Calculated properties

Compound & Symmetry & Functional & Result \\
\hline
C15H12N4O2 & P-1 & r2SCAN+rVV10 & m*_DOS (electrons) 8.6 mₑ; N_c at 300 K 6.4e+20 cm^-3; energy difference between the first and second conduction bands 0.07 eV; hole effective mass m_h* 14 mₑ; valence band DOS mass 10 mₑ; VB effective density of states at 300 K 8.5e+20 cm^-3 \\
BaAgAsSe3 & C2/m & r2SCAN+rVV10 & m*_DOS (electrons) 0.64 mₑ; N_c at 300 K 1.3e+19 cm^-3; energy difference between the first and second conduction bands 0.36 eV; hole effective mass m_h* 1.3 mₑ; valence band DOS mass 2.1 mₑ; VB effective density of states at 300 K 7.4e+19 cm^-3 \\
BaYCuO3 & Cmcm & DFT-r2SCAN & m*_DOS (electrons) 4.3 mₑ; N_c at 300 K 2.2e+20 cm^-3; energy difference between the first and second conduction bands 0.16 eV; hole effective mass m_h* 3.7 mₑ; valence band DOS mass 8.1 mₑ; VB effective density of states at 300 K 5.7e+20 cm^-3 \\
CsTi2(PO3F)2(PO4)F2 & P2/c & DFT-r2SCAN & m*_DOS (electrons) 7.4 mₑ; N_c at 300 K 5e+20 cm^-3; energy difference between the first and second conduction bands 0.00 eV; hole effective mass m_h* 4.1 mₑ; valence band DOS mass 5.5 mₑ; VB effective density of states at 300 K 3.2e+20 cm^-3 \\
EuFe2Br8 & C2/m & r2SCAN+U+rVV10 & m*_DOS (electrons) 5.3 mₑ; N_c at 300 K 3.1e+20 cm^-3; energy separation to the next conduction band of the same spin 0.21 eV; hole effective mass m_h* 23 mₑ; valence band DOS mass 11 mₑ; VB effective density of states at 300 K 9.7e+20 cm^-3 \\
NaAuF4 & I4/mcm & DFT-r2SCAN & m*_DOS (electrons) 8.5 mₑ; N_c at 300 K 6.3e+20 cm^-3; energy difference between the first and second conduction bands 0.00 eV; hole effective mass m_h* 2.9 mₑ; valence band DOS mass 4.8 mₑ; VB effective density of states at 300 K 2.6e+20 cm^-3 \\
Ca4MnN4 & Pnma & DFT-r2SCAN & m*_DOS (electrons) 9.4 mₑ; N_c at 300 K 7.3e+20 cm^-3; energy separation to the next conduction band of the same spin 0.00 eV; hole effective mass m_h* 7.7 mₑ; valence band DOS mass 5.8 mₑ; VB effective density of states at 300 K 3.5e+20 cm^-3 \\
PbY2I2 & R-3m & r2SCAN+rVV10 & m*_DOS (electrons) 2.7 mₑ; N_c at 300 K 1.1e+20 cm^-3; energy difference between the first and second conduction bands 1.58 eV; hole effective mass m_h* 0.75 mₑ; valence band DOS mass 1.7 mₑ; VB effective density of states at 300 K 5.4e+19 cm^-3 \\
C6H8IN3O2 & P-1 & r2SCAN+rVV10 & m*_DOS (electrons) 7.7 mₑ; N_c at 300 K 5.3e+20 cm^-3; energy difference between the first and second conduction bands 0.01 eV; hole effective mass m_h* 4.7 mₑ; valence band DOS mass 6.7 mₑ; VB effective density of states at 300 K 4.4e+20 cm^-3 \\
Na6OSe2 & P-3m1 & DFT-r2SCAN & m*_DOS (electrons) 0.25 mₑ; N_c at 300 K 3.2e+18 cm^-3; energy difference between the first and second conduction bands 2.44 eV; hole effective mass m_h* 1.9 mₑ; valence band DOS mass 4.3 mₑ; VB effective density of states at 300 K 2.3e+20 cm^-3 \\
Na3Li3Cr2F12 garnet & - & r2SCAN+U & m*_DOS (electrons) 13 mₑ; N_c at 300 K 1.2e+21 cm^-3; energy separation to the next conduction band of the same spin 0.00 eV; separation between the spin-up and spin-down conduction band minima 0.84 eV; valence band DOS mass 20 mₑ; VB effective density of states at 300 K 2.2e+21 cm^-3 \\
Rb3CdNi2F9 & P-3m1 & r2SCAN+U & m*_DOS (electrons) 3.1 mₑ; N_c at 300 K 1.3e+20 cm^-3; energy separation to the next conduction band of the same spin 0.23 eV; VB1–VB2 splitting in the spin channel of the VBM 0.00 eV \\